Simulation summary

With DFT (PBEsol), we obtain for the neutral H interstitial in Ti2RuAl3 (P63/mmc) (36-atom cell, from the pure elements) a ΔEf of -0.3 eV.

Calculations on neutral interstitial Te in Y8Ge5Te (I-4) (28-atom cell, from the pure elements) with HSE06 hybrid DFT (remark: doubtful: it includes the strain energy of another functional's geometry) yield a ΔEf of 0.7 eV.

Calculations on a neutral vacant Al site (site 3 of 3) in Hf2CoAl8 (P4/mmm) (33-atom cell, from the pure elements) with HSE06 hybrid DFT (remark: doubtful: it includes the strain energy of another functional's geometry) yield a ΔEf of 1.9 eV.

Calculations on a neutral vacant Zn site in MgSn2ZnO4 (Pm) (32-atom cell, from the pure elements) with PBEsol+D3 (remark: doubtful: it includes the strain energy of another functional's geometry) yield a ΔEf of 2.8 eV.

With r2SCAN+SOC, we obtain for a neutral Zn vacancy in Pd5Au2Zn2 (C2/m) (36-atom cell, from the pure elements) (remark: doubtful: it includes the strain energy of another functional's geometry) a ΔEf of 2.1 eV.

Calculations on a neutral Mo vacancy (next to 4 Al, 2 Cu and 8 Mo) in Mo5CuAl2 (P-4m2) (32-atom cell, from the pure elements) with PET-OMat-S (machine-learned potential) yield a ΔEf of 2.4 eV.

Calculations on a neutral S-on-Te antisite (site 1 of 2) in Zn4SSeTe2 (R3m) (32-atom cell, from the pure elements) with PET-OMAD-S (machine-learned potential) yield a ΔEf of -0.8 eV.

With HSE06 hybrid DFT, we obtain for a neutral vacant Y site in Mg3Y3PtCuAl (P3) (27-atom cell, from the pure elements) (remark: doubtful: it includes the strain energy of another functional's geometry) a ΔEf of 3.0 eV.

With DFT (PBEsol), we obtain for a neutral vacant La site in L12 lanthanum tristannide (32-atom cell, Sn-rich) a ΔEf of 0.1 eV.

Calculations on the neutral N interstitial in CaPdIn (P31m) (27-atom cell, from the pure elements) with WC (remark: doubtful: it includes the strain energy of another functional's geometry) yield a ΔEf of 0.0 eV.

With HSE06 hybrid DFT, we obtain for a neutral Rh-on-Sc antisite (8-fold site) in Sc3Rh4Cu (R-3m) (32-atom cell, from the pure elements) (remark: doubtful: it includes the strain energy of another functional's geometry) a ΔEf of 3.7 eV.

Calculations on a neutral vacant Ge site (site 1 of 2) in Ge2Si5 (I-4m2) (70-atom cell, Ge-rich) with DFT-LDA (remark: doubtful: it includes the strain energy of another functional's geometry) yield a ΔEf of 3.5 eV.